{"formula": "Mo₇₂Si₁₈O₁₀ with an amorphous structure", "case": "melt-quenched", "xc": "DFT (PBEsol)", "remark": "a learned potential made the glass", "density [g/cm³]": 8.83}
{"formula": "V_O defect in the vicinity of the interface between a-Al₂O₃ and the (11-20) surface of ZnO", "case": "2.4 Å into the ZnO from interface 2, at a site bonded to 4 Zn, Fermi level at the VBM of ZnO, against O2 molecules", "xc": "r2SCAN meta-GGA", "remark": "one site in one model; not converged with the cell's size; not checked against measurements", "formation energy (charge +2) [eV]": 2.06, "formation energy (charge +1) [eV]": 3.25, "formation energy (charge 0) [eV]": 4.05}
{"formula": "product complex of the gas-phase protolysis Ir(acac)(CO)2 + PH3 → Ir(PH2)(CO)2 + Hacac", "case": "singlet; Hacac: acetylacetone (enol), acac: acetylacetonate", "xc": "ωB97X-D3(BJ)", "Ir-O distance (bond that the reaction breaks) [Å]": 2.13, "Ir-O Mayer bond order (bond that the reaction breaks)": 0.26, "H-P distance (bond that the reaction breaks) [Å]": 4.02, "H-P Mayer bond order (bond that the reaction breaks)": 0.00, "Ir-P distance (bond that the reaction forms) [Å]": 2.39, "Ir-P Mayer bond order (bond that the reaction forms)": 0.89}
{"formula": "gas-phase dissociative electron attachment e⁻ + MnCp(CO)(CNMe) → Mn(CO)(CNMe) + Cp⁻", "case": "CNMe: methyl isocyanide", "xc": "r²SCAN-D4//ωB97X-D3(BJ)", "remark": "not checked against measurements; a ground state's spin is unsure", "thermochemical threshold energy at 0 K [eV]": 1.77}
{"formula": "hydroxylated monoclinic ZrO₂ (-111) facet with 4.5 μ-OH groups per nm²", "case": "C atom (bonded to 3 H and C) of intact adsorbed Si(nPr)Cl3, coverage 0.75 per nm²", "xc": "r²SCAN ΔSCF on r²SCAN+rVV10 geometries", "remark": "its lab check passed, but had no case like this; partly dissociated, with a bond stretched by over 18%; at best metastable, as a reacted form is lower; a bond of the surface opens", "core-level C 1s binding energy (from the vacuum level of the adsorbate-free surface, calibrated to one measured line) [eV]": 289.28}
{"formula": "HfO₂(-111) (monoclinic, clean surface)", "case": "C atom (bonded to 2 H, C and S) of intact adsorbed BuSH, coverage 0.76 per nm²", "xc": "HSE06 ΔSCF on r²SCAN+rVV10 geometries", "remark": "its lab check passed, but had no case like this", "core-level C 1s binding energy (from the vacuum level of the adsorbate-free surface, calibrated to one measured line) [eV]": 290.84}
{"formula": "gallium arsenide (GaAs)", "case": "interstitial silver diffusion, path: the lowest for long-range travel, charge +1", "xc": "HSE06 hybrid DFT", "migration barrier [eV]": 0.31}
{"formula": "gaseous SiCl2(CO)", "case": "name: carbonyldichlorosilicon", "xc": "binary-encounter-Bethe (BEB) theory on G0W0 levels//ωB97X-D3(BJ)", "remark": "not checked against measurements", "electron energy at the peak of the ionization cross section [eV]": 69}
{"formula": "silicon vacancy near the interface of HfO₂/SiO₂ on Si₀.₇₅Ge₀.₂₅(001) coherently strained to Si", "case": "4.5 Å into the Si0.75Ge0.25 from interface 4, the lower (001) face of Si0.75Ge0.25 against SiO2, at a site bonded to 1 Ge + 3 Si", "xc": "HSE06 hybrid DFT", "remark": "one site in one model", "net spin moment (charge state +2) [μB]": 0.00, "shortest distance across the vacancy, Si-Ge (charge state +2) [Å]": 3.64}
{"formula": "Si–Ge bond cleavage in SiF₃-Ge(SiH₃)₃ (a cluster model of SiGe) by F⁻ in aqueous solution", "case": "3 further explicit waters, etchant at 1 mol/L, associative path", "xc": "ωB97M-V/C-PCM//B3LYP-D4", "remark": "this method missed its lab check; in ωB97M-V/SMD it lies below a neighboring minimum, so is no barrier from that side", "Gibbs energy of the fourth transition state relative to the separated reactants (H transfer, 25 °C) [kJ/mol]": -19.6}
{"formula": "interstitial H in amorphous In-Ga-Zn oxide (In:Ga:Zn = 1:1:2)", "case": "162-atom sample no. 4", "xc": "DD-PBE0 + transition-state theory with r²SCAN prefactors", "remark": "a learned potential made the glass; the activation energy is too high, to judge by measurements", "log10 of the diffusivity's Arrhenius prefactor in cm²/s (charge +1, 100 to 400 °C)": -1.7}
{"formula": "the gas-phase ligand exchange SiBr4 + SiH2Cl2 → SiHBr3 + SiHBrCl2", "xc": "PW6B95-D3(BJ)//ωB97X-D3(BJ)", "remark": "not checked against measurements", "reaction enthalpy at 298 K [kJ/mol]": -7.2}
{"formula": "adsorbate-free Ni(111) surface", "case": "ordered monolayer of the amine C4H11N (R-NH2 → RNH2*, R = butyl)", "xc": "optB88-vdW on rev-vdW-DF2 geometries", "remark": "not checked against measurements; a small difference, which magnifies errors", "reaction energy per added molecule (on going from 3.85 to 4.81 per nm², negative if favourable) [eV]": -1.3, "reaction energy per added molecule (on going from 4.81 to 5.50 per nm², negative if favourable) [eV]": -0.6}
{"formula": "Rh_Ni in the outermost plane of δ-Ni₂Si(100) (Ni termination)", "case": "axes b < a < c", "xc": "rev-vdW-DF2", "remark": "run without spin, though it may be magnetic", "height of Rh above the clean surface's top atoms [Å]": 0.20, "displacement of Rh from the lattice site [Å]": 0.20, "distance from Rh to the nearest Si [Å]": 2.35, "distance from Rh to the nearest Ni [Å]": 2.61, "Bader charge of Rh [e]": -0.61, "largest displacement of a host atom [Å]": 0.05}
{"formula": "amorphous Si₃N₄ at surface coverages of 4.3 nm⁻² for NH₂ and 4.3 nm⁻² for NH", "case": "band of the rock of CH3 bonded to Si (the 3rd highest in wavenumber of 4 such; one mode per cell) at the reacting site after the step N-H* + SiMe3(NMe2) → N-SiMe3* + HNMe2, 1.2 nm² cell", "xc": "DFT (PBEsol)", "remark": "not checked against measurements; one small patch, and a learned potential made the glass; the product may have lower forms; rough, from few k-points", "infrared intensity (per cell, summed over both in-plane directions) [km/mol]": 59}
{"formula": "gallium nitride (GaN)", "case": "point defect Cd(Ga), charge 0, spin 1/2, about Cs symmetry, nucleus: Cd with 4 N at 2.14 to 2.26 Å, part of the defect, 2.26 Å from the atom with the most spin", "xc": "HSE06 hybrid DFT", "remark": "the isotropic part lacks core polarization", "isotropic ¹¹¹Cd hyperfine coupling a [MHz]": 421, "axial ¹¹¹Cd hyperfine coupling b (A∥ = a + 2b) [MHz]": -47.5}
{"formula": "I-precovered Mo(321) (5.4 I per nm²) with adsorbed NH₂NH", "case": "1.11 nm² cell", "xc": "optB88-vdW//rev-vdW-DF2", "remark": "the same calculation in rev-vdW-DF2 missed its lab check on clean surfaces; the layer rearranges into a higher form than its reference, and a lower one may exist", "formation energy (against NH3(g) and H2(g)) [eV]": 0.54, "change in adsorption energy from the clean surface (positive if weaker) [eV]": 0.90}
{"formula": "zinc-blende InSb", "sg": "F-43m", "case": "Br on Sb's site", "xc": "DD-RSH-CAM + a hydrogenic model with r²SCAN's band mass", "remark": "an unsure finite-size correction; spin-orbit coupling matters here, and is left out; this method missed its lab check", "transition level above valence band (+2/+1) [eV]": 0.44, "transition level below conduction band (+2/+1) [eV]": 0.00, "transition level above valence band (+1/0) [eV]": 0.44, "transition level below conduction band (+1/0) [eV]": 0.00}
{"formula": "N at the fcc Cu Σ7 (321)[-111] symmetric tilt GB", "case": "most stable interstitial site, one solute atom per 0.96 nm²", "xc": "r2SCAN meta-GGA", "remark": "this method missed its lab check", "segregation energy from an interstitial site in bulk Cu (negative if bound) [eV]": -0.58}
{"formula": "cleavage of the Si–N bond in the silicon nitride model cluster Si(NH₂)₂(OH)-N(SiH₃)₂ by aqueous HF₂⁻ in the presence of NH₄⁺", "case": "3 further explicit waters, etchant at 1 mol/L, its parts already together, associative path", "xc": "PBE0-D3(BJ)/SMD//B3LYP-D4", "remark": "this method missed its lab check; the change with temperature is unreliable; probably overstates the barrier, as another protonated group would leave first; another path, with a much lower barrier, may be taken instead; ωB97M-V's Si-N barriers are far below those from measured etch rates", "log10 of the Eyring rate per bond in s⁻¹ (80 °C, 1 mol/L of preassociated etchant)": 1.9}
{"formula": "amorphous InGaZnO₄ network", "case": "reaction In-O + H2 → In-H + H-O of one molecule with one In-O bond, at one 2.18 Å bond picked as typical, with the attacked In bonded to 5 O, and the leaving O to 1 Ga, 1 Zn and 1 In at angles of 114° and 126° to the bond", "xc": "r²SCAN on r²SCAN+rVV10 geometries", "remark": "barely checked against measurements; a learned potential made the glass; probably about 0.2 eV too low, to judge by coupled cluster on molecules; the search is unsure in glasses with a metal; reducing the cations instead may be far more favourable", "transition-state energy (relative to the free gas and the empty glass) [eV]": 1.76, "activation barrier (from the molecule's lowest state beside the bond) [eV]": 0.49}
{"formula": "(111)-oriented bixbyite Y₂O₃ with a clean surface", "case": "reaction Y* + 2 Zn(CH3)2(g) → [2 Zn in Y's place, with 1 CH3 adsorbed]* + Y(CH3)3(g) at a top Y atom (originally bonded to 5 O), 1.94 nm² cell", "xc": "ωB97M-V//r²SCAN+rVV10", "remark": "not checked against measurements", "reaction energy of the conversion [eV]": 4.89}
{"formula": "HfF₄ in amorphous form", "case": "reaction Hf* + 4 F* + 3 Si(CH3)3(OCH3)(g) → Hf vacancy + HfF(OCH3)3(g) + 3 SiF(CH3)3(g) at a top Hf atom (originally bonded to 6 F), 1.39 nm² cell", "xc": "HSE06-D3(BJ)//r²SCAN+rVV10", "remark": "r2SCAN+rVV10 missed its lab check on which materials etch; one site of one small amorphous model", "overall reaction energy per atom removed [eV]": 2.38}
{"formula": "gas-phase reaction MoCp2 + B(OH)(OSiH3)2 → MoH(OB(OSiH3)2)Cp2", "case": "second reactant: a molecular model of boron's hydroxyl; surface modeled: silica", "xc": "ωB97X-D3(BJ)", "activation entropy at 298 K and 1 bar (from separated reactants, triplet path) [J/(mol K)]": -176.3, "zero-point contribution to the activation enthalpy (from separated reactants, triplet path) [kJ/mol]": -5.3}